Simulation summary

[hybrid DFT (HSE06)] (110)-oriented MnCo4Pd surface in P2/m, 8.9-Å-thick slab: computed energy band gap = 0.00 eV
[DFT (PBEsol)] (010)-oriented Cs2BaCd2O4 surface in C2/m, 7.9-Å-thick slab: computed energy band gap = 1.73 eV
[hybrid DFT (HSE06)] Sr2ScAgTe4 in P2/m: computed energy band gap = 0.96 eV
[hybrid DFT (HSE06)] (110)-oriented zincblende beryllium polonide surface in F-43m, 8.2-Å-thick slab: computed energy band gap = 2.15 eV
[DFT (r2SCAN)] ordered Cd0.4Zn0.6S0.8Se0.2 in Imm2: computed energy band gap = 1.76 eV
[hybrid DFT (HSE06)] Ba4Sr2N3H3 in C2/m: computed energy band gap = 2.63 eV
[hybrid DFT (HSE06)] (100)-oriented ordered CdS0.4Te0.6 surface in Imm2, 6.6-Å-thick slab: computed energy band gap = 2.41 eV
[hybrid DFT (HSE06)] Rb2NiH4, (100) film, thickness t ≈ 9 Å (ordered-cell indices), F substitution at the outermost H sites: computed energy band gap = 3.51 eV
[DFT (PBEsol)] SrNi2Ga2 in P4/nmm, (100) surface, 4.2 Å film: computed energy band gap = 0.00 eV
[hybrid DFT (HSE06)] Li2CaMgBr6 in R3: computed energy band gap = 5.62 eV
[hybrid DFT (HSE06)] Cs3F2Cl in P-3m1, (10-10) surface, 7.6 Å film: computed energy band gap = 5.62 eV
[hybrid DFT (HSE06)] LiRhS2 in P-3m1, (10-10) surface, 12.4 Å film: computed energy band gap = 1.12 eV
[HSE03] (11-20)-oriented 4H-elemental silver surface, 8.6-Å-thick slab: computed energy band gap = 0.00 eV; vs observed: bulk Ag (phase not stated): band gap 0 eV (a metal, no gap)
[sX-LDA] (110)-oriented NaCaP surface in F-43m, 19.0-Å-thick slab: computed energy band gap = 1.47 eV
[DFT (r2SCAN)] (11-20)-oriented ordered Zr0.5Ti0.5B2 surface in P6/mmm, 7.7-Å-thick slab: computed energy band gap = 0.00 eV
[GW (G₀W₀@r2SCAN)] (111)-oriented antifluorite dimagnesium carbide surface, 15.7-Å-thick slab: computed energy band gap = 1.71 eV
[DFT (r2SCAN)] MgZrN2, (001) film, approximately 11 Å in thickness, {11-20}-oriented in the parent hexagonal frame, cadmium in place of the outermost magnesium: computed energy band gap = 1.67 eV
[hybrid DFT (HSE06)] FrKI2 in R-3m, (10-10) surface, 12.0 Å film: computed energy band gap = 3.26 eV
[hybrid DFT (HSE06)] Cd2SSe in I41/amd: computed energy band gap = 0.66 eV
[HISS] Hf4GeC2Bi in P-6m2: computed energy band gap = 0.00 eV
[DFT (PBEsol)] TaIr, (101) film, ~11 Å slab cut parallel to {210} of the cubic parent structure, with Rh occupying the outermost Ir sites: computed energy band gap = 0.00 eV
[HSEsol] NaAcPb2S4 in I4/mmm, (100) surface, 14.8 Å film: computed energy band gap = 1.58 eV
[rev-vdW-DF2] (111)-oriented Rh3Sn surface in Pm-3m, 11.3-Å-thick slab: computed energy band gap = 0.00 eV
[hybrid DFT (HSE06)] Sc5Ru4Au in P4/mmm: computed energy band gap = 0.00 eV
[DFT (r2SCAN)] ZrV6MnFe in Cm: computed energy band gap = 0.00 eV
[HISS] (11-20)-oriented Rb2NaMnH6 surface in P-3m1, 11.9-Å-thick slab: computed energy band gap = 2.65 eV
[PBEsol+DMFT] Mn4C in Pm-3m: computed energy band gap = 0.00 eV
[B3PW91] ordered Mg0.25Zn0.75MoO4 in C2: computed energy band gap = 4.10 eV
[vdW-DF-C09] CaY2Zn2, (100) film, thickness ≈ 12 Å, indices referred to the ordered cell: computed energy band gap = 0.00 eV
[OFR2] Sr2In2Al in C2/m: computed energy band gap = 0.00 eV
[hybrid DFT (HSE06)] La3Ag2NiGaSn2 in Amm2: computed energy band gap = 0.00 eV
[HISS] (10-11)-oriented CaMg2P2O8 surface in P-3, 3.8-Å-thick slab: computed energy band gap = 7.14 eV